reactant complex of the gas-phase abstraction Ru(cymene)(tmm) + OH → Ru(cyclo[C(C(CH3)2)CHCHC(CH3)CHCH])(tmm) + H2O, doublet; cymene: p-cymene, tmm: trimethylenemethane by r2SCAN-D4//ωB97X-D3(BJ) (remark: not checked against measurements) => ΔH(298 K) relative to separated reactants -157.1 kJ/mol
InGaZnO₄ (amorphous, quench rate = 270 K/ps), O atom (neighbours Zn at 1.88 Å (which has 4 O), Zn at 1.92 Å (4 O), Zn at 1.98 Å (4 O), Zn at 2.14 Å (5 O); 3.51 Å from the defect) at an O vacancy (charge 0; the missing O was bonded to 1 In, 1 Ga and 2 Zn; nearest metals Zn at 1.7 Å, Zn at 1.7 Å, Ga at 1.7 Å, In at 2.4 Å and In at 3.4 Å) by HSE06 on r2SCAN geometries (remark: such values missed their lab check; a learned potential made the glass; includes a lasting rearrangement of the glass; the sign means little, as η is near 1) => oxygen-17 quadrupolar coupling C_Q 3.50 MHz, asymmetry ηQ of the quadrupole coupling tensor 0.90